DFT results

ReCs2IBr5 (I4mm, no. 107) was studied in r2SCAN+rVV10, where its formation energy from the elements equals -1.21 eV per atom.
Within r2SCAN meta-GGA, Rb2BiCl5O20 (P-1, no. 2) is found to have a formation energy from the elements of -0.39 eV per atom.
Within r2SCAN meta-GGA, CoAuSe4 (P2/m) is found to have a formation energy from the elements of -0.22 eV per atom.
IrFe4V (F-43m, no. 216) was studied in r2SCAN meta-GGA, where its formation energy from the elements equals -0.08 eV per atom.
Within r2SCAN meta-GGA, Al2Pt2CoCrTi2 (P-4m2, no. 115) is found to have a formation energy from the elements of -0.76 eV per atom.
Within r2SCAN meta-GGA, InZn2Ir2NiZr3 (Amm2, no. 38) is found to have a formation energy from the elements of -0.67 eV per atom.
Within r2SCAN+rVV10, YLa3Tl4S8 (R-3m, no. 166) is found to have a formation energy from the elements of -1.73 eV per atom.
Bi3Au2Ag4 (C2/m, no. 12) was studied in r2SCAN meta-GGA, where its formation energy from the elements equals 0.09 eV per atom.
Zn2BaP2 (P-3m1, no. 164) was studied in r2SCAN meta-GGA, where its formation energy from the elements equals -0.80 eV per atom.
Ta3W2Mo (P4/mmm) was studied in r2SCAN meta-GGA, where its formation energy from the elements equals -0.13 eV per atom.
IrMoSi (Pnma, no. 62) was studied in r2SCAN meta-GGA, where its formation energy from the elements equals -0.57 eV per atom.
AlW5V6 (Immm, no. 71) was studied in r2SCAN meta-GGA, where its formation energy from the elements equals -0.12 eV per atom.
HfZr2NiCu2In3 (Amm2) was studied in r2SCAN meta-GGA, where its formation energy from the elements equals -0.36 eV per atom.
Within r2SCAN meta-GGA, Mg3Pd2Ga3 (Cmcm) is found to have a formation energy from the elements of -0.47 eV per atom.
Ga2ScLa (Amm2, no. 38) was studied in r2SCAN meta-GGA, where its formation energy from the elements equals -0.62 eV per atom.
Within r2SCAN+U, PtCu2Y2Ra3O10 (C2/m, no. 12) is found to have a formation energy from the elements of -2.42 eV per atom.